Computed values

According to SCAN, Bi2CN2O2 [P63/mmc] has an enthalpy of formation of -0.45 eV/atom.
According to SOGGA, BFeNi2 [Pnma] (remark: doubtful: it includes the strain energy of another functional's geometry) has an enthalpy of formation of -0.27 eV/atom.
At the LAK level, C3HfN3Zr5 [Cm] (remark: doubtful: it includes the strain energy of another functional's geometry) shows an enthalpy of formation of -1.28 eV/atom.
At the optB88-vdW level, MnPPd [P-62m] (remark: not the ground state; doubtful: it includes the strain energy of another functional's geometry) shows an enthalpy of formation of -0.30 eV/atom.
At the DFT-HSE06 level, BiPTi2 [P63/mmc] (remark: doubtful: it includes the strain energy of another functional's geometry) shows an enthalpy of formation of -0.85 eV/atom.
According to PET-OMat-S (machine-learned potential), FeLiSe2 [R-3m] has an enthalpy of formation of -0.52 eV/atom.
According to r2SCAN+SOC, Pd3S8Ta2 [P-3m1] (remark: doubtful: it includes the strain energy of another functional's geometry) has an enthalpy of formation of -0.75 eV/atom.
According to PET-OMat-S (machine-learned potential), Ag3Sr [R-3m] has an enthalpy of formation of -0.21 eV/atom.
At the SevenNet-l3i5 (machine-learned potential) level, S2Ta [P21/c] shows an enthalpy of formation of -0.89 eV/atom. When S2Ta (phase not stated) is measured, the formation enthalpy is -354 kJ/mol (298.15 K).
According to SevenNet-0 (machine-learned potential), Ba3Ge2O6Sr [P-3m1] has an enthalpy of formation of -2.37 eV/atom.
At the vdW-DF3-opt1 level, InKSe2 [I-42d] (remark: doubtful: it relaxed to a cell whose proportions differ from the given one's by over 8%) shows an enthalpy of formation of -0.87 eV/atom.
According to TPSS, Ti3GaC [Pm-3m] has an enthalpy of formation of -0.69 eV/atom.
According to MS2, SrCa4MgSe6 [C2/m] (remark: doubtful: it includes the strain energy of another functional's geometry) has an enthalpy of formation of -2.00 eV/atom.
According to DFT-r2SCAN, As4BeMgSi2 [I-4] has an enthalpy of formation of -0.32 eV/atom.
According to DFT-PBEsol, HfO6SnZn2 [R3] has an enthalpy of formation of -2.18 eV/atom.
At the PET-MAD-S 1.6 (machine-learned potential) level, As3CsMg2Zn2 [Pmmm] shows an enthalpy of formation of -0.64 eV/atom.
According to DFT-PBEsol, C2Hf2TiW3 [P3m1] has an enthalpy of formation of -0.13 eV/atom.
At the MACE-MPA-0 (machine-learned potential) level, Mg3Y3PtCoAl [P-6] shows an enthalpy of formation of -0.44 eV/atom.
At the PET-OMat-S+D3(BJ) (machine-learned potential) level, SnSi3As4S4 [P1] shows an enthalpy of formation of -0.29 eV/atom.
At the MACE-MPA-0+D3(BJ) (machine-learned potential) level, CaCd2O4Sn [P1] shows an enthalpy of formation of -1.68 eV/atom.
At the DFT-r2SCAN level, AuMgRuTa [F-43m] shows an enthalpy of formation of -0.16 eV/atom.
According to DFT-PBEsol, Al5S4Se [Immm] has an enthalpy of formation of -0.56 eV/atom.
According to DFT-PBEsol, C7Mo2Ta3V2 [R3m] has an enthalpy of formation of -0.39 eV/atom.
At the DFT-HSE06 level, In4MgSe8Zn [R3m] (remark: doubtful: it includes the strain energy of another functional's geometry) shows an enthalpy of formation of -0.73 eV/atom.
According to r2SCAN+rVV10, Cu4Ni4Ru [I4/mmm] (remark: doubtful: it includes the strain energy of another functional's geometry) has an enthalpy of formation of 0.14 eV/atom.
According to SOGGA, HfMgTi3Zr3 [P3m1] has an enthalpy of formation of 0.09 eV/atom.
At the DFT-r2SCAN level, Ag2CoNi3 [P3m1] (remark: doubtful: it includes the strain energy of another functional's geometry) shows an enthalpy of formation of 0.22 eV/atom.
At the DFT-r2SCAN level, CoMn7 [R-3m] shows an enthalpy of formation of 0.16 eV/atom.
According to DFT-HSE06, BrINa2 [P4/mmm] has an enthalpy of formation of -1.59 eV/atom.
According to DFT-PBEsol, Cu2MgS3SeSn [Cc] has an enthalpy of formation of -0.53 eV/atom.
According to vdW-DF-cx, Cd3Al2O6 [R3m] (remark: doubtful: it includes the strain energy of another functional's geometry) has an enthalpy of formation of -1.86 eV/atom.
At the DFT-PBEsol level, Ge5Se7 [C2/m] shows an enthalpy of formation of -0.20 eV/atom.